DFT results

[r2SCAN] Hf4NbGa3 (space group I4/mmm), constrained to the Ti4NbGa3 lattice: mean density of states in a window of roughly ±0.2 eV centred on E_F = 0.277 states/eV per atom
[PBEsol] Ta4Au (space group Fmmm), +1.6% biaxial strain in the (001) plane: mean density of states in a window of roughly ±0.2 eV centred on E_F = 0.927 states/eV per atom, ΔE vs. the undeformed cell = 4.923 meV/atom, mean in-plane stress (negative in compression) = 3.435 GPa
[MS2] hcp Cu: mean density of states in a window of roughly ±0.2 eV centred on E_F = 0.322 states/eV per atom, mean Fermi velocity ⟨v_F⟩ = 9.980 10⁵ m/s
[PBEsol] ZrCoSi3 (space group Cmmm): mean density of states in a window of roughly ±0.2 eV centred on E_F = 0.310 states/eV per atom, modulus of rigidity (Hill average) = 98.79 GPa, E_VRH = 246.9 GPa, Poisson's ratio (Hill) = 0.250, longitudinal sound speed in the polycrystalline material = 7.468 km/s, speed of sound (shear waves, polycrystal) = 4.314 km/s
[r²SCAN+rVV10] Sn3TeS3Se2 (space group P3m1): mean density of states in a window of roughly ±0.2 eV centred on E_F = 0.139 states/eV per atom
[PBEsol] Ta2Mo5 (space group R-3m), +2% biaxial strain in the (10-10) plane: mean density of states in a window of roughly ±0.2 eV centred on E_F = 0.476 states/eV per atom, ΔE vs. the undeformed cell = 15.40 meV/atom, mean in-plane stress (negative in compression) = 7.827 GPa
[LDA] PdNi5B2 (space group Immm): mean density of states in a window of roughly ±0.2 eV centred on E_F = 0.553 states/eV per atom
[HSE06] MgSc2ZrO (space group P4/mmm): mean density of states in a window of roughly ±0.2 eV centred on E_F = 0.487 states/eV per atom